Calculated properties

BIn2Sb3 in Imm2, No. 44 (+1.2% strain applied along the [001] axis) was studied in PET-MAD-S 1.6 (machine-learned potential), where its energy relative to the unstrained cell equals 0.831 meV/atom and its uniaxial stress, positive in tension equals 0.753 GPa.

Sc3InN4 in P-43m (-1% biaxial strain in the (111) plane) was studied in PET-OMat-S+D3(BJ) (machine-learned potential), where its energy relative to the unstrained cell equals 2.177 meV/atom and its mean in-plane stress, positive in tension equals -2.411 GPa.

A sheet of S2Se2SnZr (under an in-plane biaxial strain of +1%) was studied in GGA-PBEsol, where its energy relative to the unstrained cell equals 1.622 meV/atom and its mean in-plane stress, positive in tension equals 0.687 N/m.

Within PET-OMAD-S (machine-learned potential), Hf3Zr2N5 in R-3m (+2% uniaxial strain along [1-100], other dimensions held) is found to have an energy relative to the unstrained cell of 5.995 meV/atom and a uniaxial stress, positive in tension of 8.025 GPa.